Formula  Space group  Functional  Result
C14H14N4O4  P-1  r2SCAN+rVV10  C11 46.4 GPa; C12 25.9 GPa; C13 22.1 GPa; C22 30.7 GPa; C23 15.7 GPa; C33 21.7 GPa
Ce2Pd4In5  P2_1/m  r²SCAN  ΔEf -0.72 eV/atom
Cs3Sn2I9  P-3m1  r2SCAN+rVV10  calculated bandgap 0.00 eV
Mo8Mn  I4/mmm  r²SCAN  plasma energy 3.76 eV; RMS Fermi velocity 3.59 ×10⁵ m/s; bulk resistivity × electron mean free path 14.7 ×10⁻¹⁶ Ω m²; lowest Drude plasma frequency 3.50 eV; largest principal plasma frequency 4.22 eV; product of resistivity and electron mean free path along the most favourable axis 11.7 ×10⁻¹⁶ Ω m²
Nb5W4Rh  P4/mmm  r²SCAN  C11 373 GPa; C12 191 GPa; C13 164 GPa; C33 381 GPa; C44 54.0 GPa; C66 66.5 GPa
RbK2Gd(AsO4)2  P-3m1  r²SCAN  K quadrupolar coupling magnitude 0.981 MHz; highest NQR transition frequency for K 0.491 MHz; zz component of the Gd electric-field-gradient tensor in its principal axis system 1.84 ×10²¹ V/m²; (Vxx − Vyy)/Vzz at the Gd site 0.00; Gd quadrupolar coupling magnitude 56.6 MHz; highest NQR transition frequency for Gd 28.3 MHz
Cs2PdH4F10  P2_1/c  r²SCAN  electron DOS mass mde 7.1 mₑ; effective conduction band density of states (300 K) 4.8e+20 cm⁻³; energy distance from the lowest conduction band to the next 0.03 eV; valence-band density-of-states effective mass 27 mₑ; effective density of states in the valence band at 300 K 3.4e+21 cm⁻³; energy spacing of the two uppermost valence bands 0.00 eV
SrMg3(CO3)4  R32  r2SCAN shifted to the HSE06 gap  absorption threshold for vertical transitions at α = 1 μm⁻¹ 7.22 eV; calculated blueshift of the absorption onset from the bandgap 0.27 eV; absorption threshold for vertical transitions at α = 10 μm⁻¹ 8.25 eV; direct contribution to the absorption coefficient at 589 nm 0.00 per μm; ideal solar cell efficiency η (thickness L = 0.5 μm, direct absorption) 0.0 %
Sc4HfPt5  P4/mmm  r²SCAN  volume per atom 17.9 Å³ per atom
Hf2ZrMo  P4/mmm  r²SCAN  volume per atom 20.6 Å³ per atom
MgTiPd2Sb2  I-42d  r2SCAN + spin-orbit coupling  valence-band split-off energy 0.12 eV; valence-band spin splitting 0.00 meV; VB spin-splitting coefficient α 0.06 eV Å; magnitude of the conduction-band spin splitting 0.00 meV
LiPbUS4  Imma  r²SCAN  6s-projected electron count per Pb site in the occupied bands 1.9; occupied Pb 6s band center relative to the valence band maximum -6.76 eV; 6p-projected electron count per Pb site in the occupied bands 1.4; 6d-projected electron count per U site in the occupied bands 2.6; 5f-projected electron count per U site in the occupied bands 2.8; occupied U 5f band center relative to the valence band maximum -1.04 eV
Zr2NiCu3Si4  P-4m2  r²SCAN  N(EF) 0.24 per eV per atom
Pd4GaSn  Pnma  r²SCAN  (ρλ)_max (worst transport axis) 18.1 ×10⁻¹⁶ Ω m²
TlNiPuF6  P-31c  r2SCAN+U  volume per atom 18.7 Å³ per atom
Y2MgAg  P4/mmm  r²SCAN  shear modulus G 25.4 GPa; elastic modulus 65.8 GPa; Poisson's ratio 0.29; density 5.02 g/cm3; incompressibility K 51.8 GPa; elastic anisotropy index Aᵁ 0.97